Crystal, Symmetry, Case, Method, Remark, Result
monoclinic calcium hafnium niobium nitride Ca2HfNbN4, P2/m, -, PBEsol+DMFT, -, largest lasting moment of a d shell in the paramagnet 0.124 μB; largest instantaneous moment of a d shell 1.544 μB; mass enhancement of the quasiparticles 1.079
NbP, Cmcm, -, PBEsol+DMFT, -, largest lasting moment of a d shell in the paramagnet 0.089 μB; largest instantaneous moment of a d shell 1.715 μB; mass enhancement of the quasiparticles 1.082
Nb2Pt, I4/mcm, -1.6% biaxial strain in the (001) plane, PBEsol+DMFT, -, largest lasting moment of a d shell in the paramagnet 0.123 μB; largest instantaneous moment of a d shell 1.745 μB; mass enhancement of the quasiparticles 1.110
orthorhombic intermetallic Hf3Mn2In, Cmmm, keeping the Hf3Ti2In lattice, PBEsol+DMFT, -, largest lasting moment of a d shell in the paramagnet 3.316 μB; largest instantaneous moment of a d shell 3.536 μB
orthorhombic intermetallic Mn5Ga, Cmmm, -, PBEsol+DMFT, -, largest lasting moment of a d shell in the paramagnet 2.776 μB; largest instantaneous moment of a d shell 3.122 μB
1T-manganese diselenide, -, under biaxial strain of +2.25% in the (0001) plane, PBEsol+DMFT, -, largest lasting moment of a d shell in the paramagnet 3.204 μB; largest instantaneous moment of a d shell 3.431 μB
trigonal hafnium niobium telluride HfNb2Te6, P-31m, -, PBEsol+DMFT, -, largest lasting moment of a d shell in the paramagnet 0.254 μB; largest instantaneous moment of a d shell 1.785 μB; mass enhancement of the quasiparticles 1.157
Co3Rh, Pm-3m, -, PBEsol+DMFT, -, largest lasting moment of a d shell in the paramagnet 0.894 μB; largest instantaneous moment of a d shell 1.690 μB; mass enhancement of the quasiparticles 2.320
rhombohedral intermetallic HfZrCr3Mo, R3m, -, PBEsol+DMFT, -, largest lasting moment of a d shell in the paramagnet 0.216 μB; largest instantaneous moment of a d shell 2.082 μB; mass enhancement of the quasiparticles 1.237
trigonal intermetallic Mn2CoPt9, P-3m1, -, PBEsol+DMFT, not the ground state, largest lasting moment of a d shell in the paramagnet 3.926 μB; largest instantaneous moment of a d shell 4.038 μB
CaMn2Sn2, I4/mmm, on the lattice of BaMn2Sn2, PBEsol+DMFT, -, largest lasting moment of a d shell in the paramagnet 3.597 μB; largest instantaneous moment of a d shell 3.716 μB
monoclinic Cu2SbAsS8, C2, -, PBEsol+DMFT, -, largest lasting moment of a d shell in the paramagnet 0.000 μB; largest instantaneous moment of a d shell 0.591 μB
rhombohedral Hg2Mn3S2Te3, R3m, keeping the Hg2Zn3S2Te3 lattice, PBEsol+DMFT, -, largest lasting moment of a d shell in the paramagnet 4.505 μB; largest instantaneous moment of a d shell 4.548 μB
hexagonal barium palladium oxide BaPdO3, P63mc, -, PBEsol+DMFT, -, largest lasting moment of a d shell in the paramagnet 0.000 μB; largest instantaneous moment of a d shell 1.110 μB
2H-molybdenum(IV) telluride, -, -, PBEsol+DMFT, -, largest lasting moment of a d shell in the paramagnet 0.000 μB; largest instantaneous moment of a d shell 1.793 μB
orthorhombic intermetallic Nb2PtAl3, Cmmm, under biaxial strain of -1% in the (001) plane, PBEsol+DMFT, -, largest lasting moment of a d shell in the paramagnet 0.058 μB; largest instantaneous moment of a d shell 1.725 μB; mass enhancement of the quasiparticles 1.086